DFT results

orthorhombic Ba₂CrO₄ (Cmce, no. 64) | r²SCAN+U | largest local moment: 1.70 μB | magnetization: 0.00 T | E(lowest non-FM order) − E(FM): -26 meV per magnetic atom
Ta2OsB2 (P4/mnc) | r2SCAN | density: 16.07 g/cm³ | formation energy with respect to competing phases: 11 meV/atom | E_coh per atom: 7.99 eV per atom | DOS at EF: 0.38 per eV per atom
triclinic Cs₅Co₂O₆(O₃) (P1, no. 1) | r²SCAN+U (remark: the magnetic order is undecided) | largest local moment: 2.88 μB | magnetization: 0.03 T | E(lowest non-FM order) − E(FM): -22 meV per magnetic atom
orthorhombic BaNiO₂ (Cmcm, no. 63) | r²SCAN+U | density: 6.03 g/cm³ | formation energy with respect to competing phases: 22 meV/atom
hexagonal YCoNi₄ (P6̄m2, no. 187) | r2SCAN | atomic volume: 13 Å³ per atom
rhombohedral nitrogen(IV) oxide (R3m, no. 160) | r²SCAN+D4 | net magnetic moment μ: 0.0 μ_B/atom
K2Mn4SnTe3 (Amm2) | r2SCAN | largest local moment: 4.19 μB | magnetization: 0.00 T | E(lowest non-FM order) − E(FM): -316 meV per magnetic atom
SrB2C2 (I4/mcm) | r2SCAN | formation energy: -0.4 eV per atom